Computed values

Task: estimate the r2SCAN meta-GGA result for calcium manganese beryllium arsenide (Ca7Mn16BeAs16) in Cm, #8.
Answer: atomic volume 21.3 Å3/atom

Q: What does r2SCAN meta-GGA give for a H interstitial (H_i) in CaNd4Sb4Te in I4/mmm, #139 (remark: in a cell of 20 atoms)?
A: The interstitial hydrogen binding energy is -0.92 eV and the excess volume of the cell with one added H atom over the pristine cell is 1.0 Å3.

Task: estimate the a learned potential, on slabs that it relaxed and DFT didn't result for Fe2AlB2 in Cmmm.
Answer: Wulff-averaged surface energy from slabs optimized by a machine learning interatomic potential without DFT relaxation 2.37 J/m², fractional contribution of the dominant facet family to the Wulff surface area, using MLFF-relaxed rather than DFT-relaxed slabs 43 %, equilibrium morphology flatness from MLFF-optimised slabs without DFT re-optimisation 1.05, elongation of the Wulff construction from slabs optimized with a machine learning interatomic potential but not with DFT 1.07 and Wulff shape sphericity (MLIP-relaxed slabs, no DFT relaxation) 0.93

Task: estimate the r2SCAN+rVV10 result for the Rh-Pd-Au-In compound RhPdAuIn2 in P2/m, #10.
Answer: shear modulus 31 GPa and tensile modulus 88 GPa

Q: What does r2SCAN meta-GGA give for Gd3Lu4ScH8O8 in P1, #1 (remark: the magnetic order is undecided)?
A: The site magnetic moment (max.) is 6.84 Bohr magnetons, the magnetisation μ_0M is 0.26 T and the energy of the lowest non-ferromagnetic order relative to the ferromagnetic state is -2 meV per magnetic atom.

Q: What does r2SCAN meta-GGA give for barium gold oxide (Ba3AuO4) in Pmma, #51?
A: The theoretical density is 7.27 g/cc, the E_hull (compound itself excluded from the hull) is 20 meV atom⁻¹ and the cohesive energy is 4.84 eV/atom.

Q: What does r2SCAN+U give for hafnium vanadium oxide (HfV5O14) in Pca2_1, #29?
A: The calculated band-gap energy is 0.81 eV.

Task: estimate the r2SCAN meta-GGA result for the (0 0 1) facet of barium strontium germanide (BaSrGe) in Pnma, #62.
Answer: adsorption energy E_ads of H at the r2SCAN level -0.33 eV, DFT-r2SCAN NH2 adsorption energy -0.95 eV and r2SCAN adsorption energy of H relative to that of NH2 0.62 eV

Q: What does r2SCAN meta-GGA give for the (1 0 1) facet of Y4ON in P2_1/m, #11?
A: The E_surf is 1.13 J/m².

Task: estimate the r2SCAN meta-GGA result for lead cadmium hafnium oxide (PbCd2HfO6) in P2_1/c, #14.
Answer: total magnetic moment per atom 0.00 μB per atom

Task: estimate the r2SCAN meta-GGA result for the (1 0 2) facet of cobalt manganese nitride (CoMnN2) in I-42d, #122.
Answer: E_surf 1.57 J/m²

Task: estimate the r2SCAN meta-GGA result for lutetium tantalum nitride (Lu5TaN6) in C2/m, #12.
Answer: shear modulus 167 GPa and tensile modulus 397 GPa

Q: What does r2SCAN meta-GGA give for the (0 1 0) facet of orthorhombic perovskite LaGaO3?
A: The E_surf is 1.31 J/m².

Task: estimate the r2SCAN meta-GGA result for the (0 1 0) facet of MgAl2SiP4 in Pmn2_1, #31.
Answer: ionization potential 5.79 eV

Task: estimate the r2SCAN+U result for Mg4NiO5 in P2/m.
Answer: theoretical density 4.12 g/cc and E_hull (compound itself excluded from the hull) 105 meV atom⁻¹

Task: estimate the r2SCAN meta-GGA result for Mg11As4Se5 in I-4m2, #119.
Answer: atomic volume 25.1 Å3/atom

Q: What does QSGW give for Cu3VSe4 in P-43m?
A: The minimum direct band gap (QSGW) is 2.04 eV.

Q: What does DD-RSH-CAM with spin-orbit coupling give for Sr6YAl(BO3)6 in R-3, #148?
A: The calculated difference between the lowest direct and fundamental band gaps (E_dir − E_g) in DD-RSH-CAM is 0.01 eV.

Task: estimate the r2SCAN meta-GGA result for CdZnAsCl in Pna2_1, #33.
Answer: total magnetic moment per atom 0.00 μB per atom

Q: What does RPBE give for the (1 1 2) facet of monoclinic Cu6Sn5 (remark: on (112), O next to Cu and Sn, H to Cu)?
A: The RPBE dissociative adsorption energy of H2O (adjacent fragments) is 0.56 eV.

Task: estimate the r2SCAN meta-GGA result for the (2 1 0) facet of KBaScMoO6 in F-43m, #216.
Answer: E_surf 1.15 J/m²

Task: estimate the DFT (PBEsol) result for strontium yttrium sulfide (Sr2YS3) in I4/mmm, #139.
Answer: bulk modulus B_0 67 GPa

Task: estimate the DFT (PBEsol) result for lanthanum aluminum nitride (LaAl2N3) in Cmc2_1, #36.
Answer: theoretical density 4.97 g/cc and E_hull (compound itself excluded from the hull) 50 meV atom⁻¹

Q: What does HSE06 hybrid DFT give for Fr3SbTe3 in R3m, #160?
A: The calculated band-gap energy is 1.89 eV.

Task: estimate the r2SCAN meta-GGA result for CsBaMnCrN4 in Pbcm, #57.
Answer: ΔE_f -0.69 eV/atom

Task: estimate the r2SCAN+rVV10 result for the (20-1) surface of K19BaO(CN2)8F3 in Cm.
Answer: E_surf 0.43 J/m²

Task: estimate the r2SCAN meta-GGA result for the (0 0 1) facet of W-Pt compound WPt3 in C2/m, #12.
Answer: vacuum work function 5.08 eV

Task: estimate the DFT (PBEsol) result for the (2 0 1) facet of hafnium zirconium germanide (HfZr2Ge) in P4_2/n, #86.
Answer: vacuum work function 3.62 eV

Task: estimate the r2SCAN meta-GGA result for cesium iridium silicide (CsIr2Si2) in I4/mmm, #139.
Answer: atomic volume 24.3 Å3/atom

Task: estimate the r2SCAN meta-GGA result for silver copper tantalum selenide (AgCu2TaSe4) in P-42m, #111.
Answer: bulk modulus B_0 31 GPa

Q: What does r2SCAN meta-GGA give for calcium hafnium oxide (Ca2HfO4) in Pmc2_1, #26?
A: The bulk modulus B_0 is 136 GPa.

Q: What does RPBE against the same mixture relaxed again give for scandium titanium tungsten nitride (Sc4Ti15WN20) in P4/m, #83 (compare: mixture)?
A: The RPBE energy relative to the mixture of competing phases is 38 meV atom⁻¹.